Computed values

When Ge incorporated in Si(001) at ε = −0.5% under Te exposure with Δμ(Te) = −0.7 eV is calculated with r²SCAN, the γ is 0.839 J/m², the average surface stress f is -1.23 N/m, the distance in chemical potential to a phase boundary is 0.56 eV and the energy of the segregated relative to the unsegregated state is -0.00603 eV.
We ran PET-MAD, on a structure that it relaxed and DFT didn't on the (010) surface of Ba3NiCu2 [Cmcm] and found that its H adsorption energy from a machine-learned potential (structure relaxed with the same potential) is -0.79 eV, its N adsorption energy from a machine-learned potential (structure relaxed with the same potential) is -0.84 eV and its hydrogen adsorption energy minus nitrogen adsorption energy with structures relaxed and evaluated by a machine-learning potential is 0.05 eV.
We ran r²SCAN on an interstitial H atom (H_{i}) in SmIr4B4 [P4_2/n] (remark: 4f moments left out) and found that its single-atom hydrogen binding energy in the host is -0.71 eV, its ΔV_rel(H_i) is 2.9 Å^3 and its total magnetic moment of the cell with one extra H atom relative to the pristine cell is 0.00 μB.
When La(OH)2Cl [P21/m] is calculated with r²SCAN, the net spin moment is 0.00 μB per atom.